Formula	Symmetry	Case	Theory	Remark	Result
AgAs8Cu15Sr4	Cm	-	DFT-LDA	-	DOS within ~0.4 eV of EF 0.250 states/eV per atom
GaSe2	P-1	sheet, 1 layer	HISS	-	ionization potential 5.55 eV
Al3Ge2Sc2	C2/m	-	r2SCAN meta-GGA	-	mean bond length at the Ge site for 9-fold coordination 2.749 Å
Mo2S2SeTe	-	I substituting for S (site 1 of 2) in a sheet, 1 in 12	DFT-LDA	doubtful	work function Φ 3.81 eV
La3Ni2Ge2	Immm	-	DFT (PBEsol)	-	DOS within ~0.2 eV of EF 0.917 states/eV per atom; G_VRH 20.44 GPa; VRH Young's modulus 56.03 GPa; Poisson's ratio νH in the Hill approximation 0.371; speed of sound (longitudinal, polycrystalline) 3.750 km s⁻¹; polycrystalline transverse sound velocity 1.699 km s⁻¹
(110) CuFePd3 surface	Cmcm	7.6 Å film	vdW-DF-C09	-	DOS within ~0.2 eV of EF 0.735 states/eV per atom; max. atomic spin moment ms 3.384 μ_B
Nb4Se7S	P3m1	-	DFT-LDA	doubtful: it includes the strain energy of another functional's geometry	enthalpy of formation -0.87 eV atom⁻¹
Br4PdTl2	P4/mmm	-	DSH	doubtful	computed maximum bandgap in the neighbourhood of the Fermi energy 2.760 eV
AlFeMgO4	Imma	-	optB88-vdW	not the ground state	computed band gap Eg 0.92 eV
lithium triniobate	Cm	Pb on the Li site (PbLi), 1 in 4	r²SCAN+rVV10	doubtful: it includes the strain energy of another functional's geometry	ΔE_sub 3.23 eV
BaNaO6Ta2	C2/m	N on the O site (NO) (site 2 of 2), 1 in 18	r2SCAN meta-GGA	-	lattice parameter a 8.035 Å; unit-cell edge length b 8.065 Å; c-axis lattice parameter 4.028 Å; ⟨d⟩ from the doped site to its 2 NNs 1.957 Å; ΔV/V (per-atom volumes) 0.184 %
BCoLaN	P4/nmm	Al on the B site (AlB), 1 in 8	AM05	doubtful: it includes the strain energy of another functional's geometry	ΔE_sub 1.35 eV